Task: estimate the PBEsol ΔSCF on r2SCAN+rVV10 geometries result for a surface Ir atom (bonded to 9 Ir, and to 2 C of the adsorbate; 0.2 Å above the adsorbate-free surface's top heavy atom) beside intact adsorbed CoCp2 on bare Ir(111) (coverage 0.98 per nm²) (remark: its lab check passed, but had no case like this; partly dissociated, with a bond stretched by over 18%; may be in another magnetic state).
Answer: Ir 4f7/2 binding energy (referenced to the Fermi level, calibrated to one measured line) 60.66 eV and Ir 4f7/2 core-level shift with respect to the substrate line -0.14 eV